Simulation summary

According to PBEsol ΔSCF on r2SCAN+rVV10 geometries, a surface O atom (bonded to H and Si, and to Hf of the adsorbate; donating an H bond to O; 0.1 Å below the adsorbate-free surface's top heavy atom) beside the adsorbed product of the step O-H* + HfI4 → O-HfI3* + HI on (101) face of alpha-cristobalite SiO₂ carrying 4.9 hydroxyls per square nanometre as single silanols (surface coverage 0.61 nm⁻²) (remark: its lab check passed, but had no case like this; the product may have lower forms) has a binding energy Eb of the oxygen 1s level with respect to the vacuum level of the surface without adsorbates (calibrated to one measured line) of 539.04 eV and an O 1s binding energy shift relative to the substrate peak of 1.09 eV.
According to r2SCAN ΔSCF on r2SCAN+rVV10 geometries, an O atom (bonded to H and C; donating an H bond to O) of intact adsorbed tBuCOOH on surface-hydroxylated m-HfO₂(1̄11) (2.3 OH_t and 2.3 OH_br per nm²) (surface coverage 0.76 nm⁻²) (remark: its lab check passed, but had no case like this; at best metastable, as a reacted form is lower) has a binding energy Eb of the oxygen 1s level with respect to the vacuum level of the surface without adsorbates (calibrated to one measured line) of 538.04 eV, an O 1s binding energy shift relative to the substrate peak of 2.83 eV, an initial-state contribution to the O 1s core-level shift relative to the substrate peak of 1.44 eV and a final-state (screening) contribution to the O 1s binding energy shift from the substrate line of 1.39 eV.
According to r2SCAN ΔSCF on r2SCAN+rVV10 geometries, an O atom (bonded to O and Al of the surface) of adsorbed atomic O on pristine (0001) facet of α-phase Al₂O₃ (surface coverage 0.73 nm⁻²) (remark: less sure, as electrons probably drifted into a level that the hole pulls down) has a binding energy Eb of the oxygen 1s level with respect to the vacuum level of the surface without adsorbates (calibrated to one measured line) of 536.54 eV, an O 1s binding energy shift relative to the substrate peak of 1.20 eV and a final-state (screening) contribution to the O 1s binding energy shift from the substrate line of -0.43 eV.